Q: What does PET-OMAD-S (machine-learned potential) give for CuZr (space group Cm) (-1% biaxial strain in the (100) plane)?
A: The volume is 16.8 Å³ per atom.

Q: What does GW (G₀W₀@PBE) give for ScInN2 (space group R-3m) (+1.5% uniaxial strain along [0001], other dimensions held)?
A: The calculated band gap is 2.47 eV.

Q: What does GGA-PBE give for Pt2SiGe (space group Pmc2_1) (-0.5% biaxial strain in the (001) plane)?
A: The calculated band gap is 0.00 eV.

Q: What does GGA-PBEsol give for Sn2Ge3SiN8 (space group Cm) (-2.4% uniaxial strain along [001])?
A: The mean electron effective mass is 0.19 electron masses.

Task: estimate the PET-MAD-S 1.6 (machine-learned potential) result for MgZnGeSb2 (space group P-6m2).
Answer: bulk modulus 39 GPa

Q: What does LDA give for BAl5N5P (space group P3m1) (+0.8% uniaxial strain along [0001])?
A: The mean transverse strain is -0.144 %.

Measurements on CuGaO2 (delafossite) find an optical gap of 3.6 eV (direct absorption edge).
Task: estimate the HSEsol result for 2H-CuGaO2.
Answer: calculated band gap 2.16 eV

Task: estimate the HSE06@PBE result for CaCdF4 (space group P4/mmm) (on the lattice of CaMgF4).
Answer: calculated band gap 6.63 eV

Q: What does GGA-PBEsol give for BaMoP2O8 (space group C2/m) (+2% biaxial strain in the (001) plane, other dimensions held)?
A: The calculated band gap is 0.00 eV.

Q: What does PBE+U give for Li4ScCo3O8 (space group R-3m)?
A: The largest spin moment on one atom is 0.000 μB.

Q: What does TPSS give for WMoSi4 (space group Cmme) (+2% biaxial strain in the (010) plane)?
A: The density of states within about 0.4 eV of the Fermi level is 0.112 states/eV per atom, the energy relative to the unstrained cell is 16.43 meV/atom and the mean in-plane stress, positive in tension is 9.629 GPa.

Q: What does GGA-PBEsol give for Fe2Ru3Ni3 (space group Pmmm)?
A: The lattice constant a is 3.562 Å, the lattice constant b is 3.615 Å, the lattice constant c is 7.295 Å, the density is 10.45 g/cm³, the mean distance to the nearest neighbour is 2.535 Å and the shortest distance from Ni to its first shell of neighbours is 2.534 Å.